TiI4 adsorbed on a full inhibitor layer of (dimethylamino)trimethylsilane (bound by SiMe3(NMe2) + H* → SiC3H9* + C2H7N; 2.8 per nm²) on amorphous SiO2 with 4.1 OH per 100 Å² of surface (lateral cell area 1.45 nm², under 10 Pa of gas) was studied in transition-state theory on rev-vdW-DF2//r2SCAN+rVV10 (remark: not checked against measurements; one patch of a glass that a learned potential made; the slab has a lower form; with estimated vibrations), where its base-10 logarithm of the equilibrium fractional coverage of the intact adsorbate at 400 °C, without reactions equals -11.4.
Within HSE06-D3(BJ)//r2SCAN+rVV10, a full inhibitor layer of 1-octanethiol (bound by OctSH + OH* → C8H17S* + H2O) on amorphous HfO2 with 6.7 OH per 100 Å² of surface (1.19 nm² periodic slab, molecular surface concentration 4.2 nm⁻²) (remark: r2SCAN+rVV10 missed its lab check on layers' densities and losses; one patch of a glass that a learned potential made; the full layer is unfavourable at 200 °C and 100 Pa) is found to have an average ΔE of reaction per molecule of -0.42 eV.
The reaction [C6H6N]* + InCp → C5H5* + [C6H6N]In (InCp = (cyclopentadienyl)indium) at a full inhibitor layer of aniline (bound by aniline → C6H6N* + ½ H2; 4.5 per nm²) on clean TiN(100) surface (lateral cell area 1.78 nm², under 10 Pa of gas) was studied in transition-state theory on optB88-vdW//r2SCAN+rVV10 (remark: not checked against measurements; from a constrained structure, not a true saddle; its electronic state is in doubt; with estimated vibrations), where its Arrhenius parameter E_a for the rate constant from the adsorbed state at 250 °C equals 4.16 eV and its log10(k/s⁻¹) from the adsorbed state at 250 °C equals -27.6.
MoCl5 adsorbed on a full inhibitor layer of (dimethylamino)trimethylsilane (bound by SiMe3(NMe2) → SiC3H9* + C2H6N*; 1.2 per nm²), less one molecule per cell, on W(110)-(2×1)-O (0.5 ML, threefold hollow sites) (1.70 nm² of surface per supercell) was studied in transition-state theory on optB88-vdW//r2SCAN+rVV10 (remark: not checked against measurements; with estimated vibrations), where its Arrhenius E_a for molecular desorption at 400 °C equals 2.91 eV, its log10 of the first-order rate constant for molecular desorption in s⁻¹ at 250 °C equals -10.5, its log10 of the first-order rate constant for molecular desorption in s⁻¹ at 400 °C equals -4.2 and its log10 of the first-order rate constant for molecular desorption in s⁻¹ at 550 °C equals -0.2.
The reaction Ru(EtCp)2 → C14H17Ru* + H* (by C-H scission, on the surface's metal atoms; Ru(EtCp)2 = bis(ethylcyclopentadienyl)ruthenium) at a full inhibitor layer of aniline (bound by aniline → C6H6N* + ½ H2; 4.0 per nm²) on (2×2)-O/Ru(0001) with 1/4 ML of O at hcp sites (1.76 nm² of surface per supercell) was studied in r2SCAN+rVV10, where its d(C–H) of the reacting pair at the TS equals 1.50 Å, its d(H–Ru) of the reacting pair at the TS equals 2.11 Å and its d(C–Ru) of the reacting pair at the TS equals 2.44 Å.
Within transition-state theory on rev-vdW-DF2//r2SCAN+rVV10, bis(ethylcyclopentadienyl)ruthenium adsorbed on a full inhibitor layer of (dimethylamino)trimethylsilane (bound by SiMe3(NMe2) → SiC5H14N* + ½ H2; 2.0 per nm²) on pristine Cu(100) (1.01 nm² of surface per supercell) (remark: not checked against measurements; crowded by its periodic images; with estimated vibrations) is found to have an Arrhenius E_a for molecular desorption at 250 °C of 0.62 eV, a log10 of the first-order rate constant for molecular desorption in s⁻¹ at 150 °C of 10.9 and a log10 of the first-order rate constant for molecular desorption in s⁻¹ at 250 °C of 12.3.